| Crystal | Space group | Theory | Remark | ΔEf [eV atom⁻¹] |
|---|---|---|---|---|
| hexagonal Li2Ca2SbBi | P-6m2 | SG4 | - | -0.8 |
| orthorhombic Mo2CoPt5 | Amm2 | r2SCAN meta-GGA | - | -0.2 |
| hexagonal ordered Ge0.75Si0.25 | P-6m2 | PET-MAD-S 1.6 (machine-learned potential) | - | 0.0 |
| cubic MgZrCuZn | F-43m | DFT-LDA | - | -0.2 |
| rhombohedral ZnIn2GeO6 | R-3 | DFT-LDA | doubtful: it includes the strain energy of another functional's geometry | -1.9 |
| monoclinic PbCu2SiSe2Te2 | C2 | vdW-DF3-opt2 | - | -0.1 |
| trigonal Sc5FeTe6 | P-31m | GGA-PBEsol | - | -1.0 |
| orthorhombic BeB2C2 | Pnnm | revTPSS | - | 0.0 |
| tetragonal YTaGe | P4/nmm | vdW-DF3-opt2 | - | -0.6 |
| Ca4Sn2Te3Se3 | C2/m | PET-OMat-S (machine-learned potential) | - | -1.3 |
| Ga4As3Bi | P-43m | HSE06 hybrid DFT | doubtful: it includes the strain energy of another functional's geometry | -0.3 |
| tetragonal RbAg3Mg4Sb4 | I4mm | GGA-PBEsol | - | -0.1 |